Lu₂PbPt₂ (P4₂/mnm); DFT-r2SCAN; magnetic moment: 0.00 μB/atom
AlLi₇Si (P3m1); DFT-PBE; formation energy: -0.16 eV/atom
AgF₅Fe₂O (Pmma); r2SCAN+U fit to orders; magnon bandwidth by the fit to orders: 71 meV; Curie-Weiss temperature by the fit to orders: -766 K; magnon speed by the fit to orders: 21.1 km/s; mean-field Néel temperature by the fit to orders: 702 K
CsPaS₃ (Pnma); r2SCAN+rVV10; density: 4.91 g/cm³; energy above competing phases: 58 meV/atom; cohesive energy: 5.16 eV/atom
Fe₂Li₂O₁₁P₃ (Cm); r2SCAN+U; formation energy: -2.34 eV/atom
Li3TaSe4 (I-42m); HSEsol; magnetic moment: 0.00 μB/atom
MnN₄Zr₃ (Pm-3m); DFT-r2SCAN; formation energy: -1.63 eV/atom
CrF₃In (P4/mmm); r2SCAN+U; volume: 15.2 Å³/atom
MoOsRe (Amm2); DFT-r2SCAN; volume: 14.8 Å³/atom
Ni₅Te₆Zr₃ (Cm); r2SCAN+rVV10; density: 7.02 g/cm³; cohesive energy: 4.74 eV/atom; states at Fermi level: 0.232 per eV per atom
Cl₆RuTc (P-31m); r2SCAN+rVV10; formation energy: -0.92 eV/atom
Cr₅K₂S₈ (R-3m); DFT-PBE; volume: 21.1 Å³/atom